DFT results

Dy4GeNi3 in Pmm2
functional: r2SCAN+rVV10
remark: 4f moments left out
total magnetic moment per atom: 0.00 μB/atom

Bi3Ni2 in R-3c
functional: r2SCAN
total magnetic moment per atom: 0.00 μB/atom

Cu2S4SnZn in I-4
functional: r2SCAN+rVV10
total magnetic moment per atom: 0.00 μB/atom

AlCoGa4 in I4/mcm
functional: r2SCAN
total magnetic moment per atom: 0.00 μB/atom

B4CaRu4 in I41/acd
functional: r2SCAN
total magnetic moment per atom: 0.00 μB/atom

ordered AgGa0.0625Al0.9375Te0.5Se1.5 in P1
functional: HSEsol
total magnetic moment per atom: 0.00 μB/atom

stannite Cu2GeHgS4
functional: r2SCAN+rVV10
total magnetic moment per atom: 0.00 μB/atom

B2S2O9 in C2
functional: r2SCAN+rVV10
total magnetic moment per atom: 0.00 μB/atom

Tc6Co5Ga in Pmma
functional: r2SCAN
remark: the magnetic order is undecided
total magnetic moment per atom: 0.00 μB/atom

Sc4O in Cmce
functional: r2SCAN
remark: the magnetic order is undecided
total magnetic moment per atom: 0.50 μB/atom

F48In8IrP7 in P-1
functional: r2SCAN
remark: the magnetic order is undecided
total magnetic moment per atom: 0.03 μB/atom

Ba2MnO6Te in Fm-3m
functional: HSE06
total magnetic moment per atom: 0.00 μB/atom

Be3Co4Ta in P4/mmm
functional: r2SCAN
total magnetic moment per atom: 0.00 μB/atom

HgLi2Se4Si in I-42m
functional: r2SCAN+rVV10
total magnetic moment per atom: 0.00 μB/atom

HfSi2Zr2 in P4/mbm
functional: r2SCAN
total magnetic moment per atom: 0.00 μB/atom

As2Cl9Cs3 in P-3m1
functional: r2SCAN+rVV10
total magnetic moment per atom: 0.00 μB/atom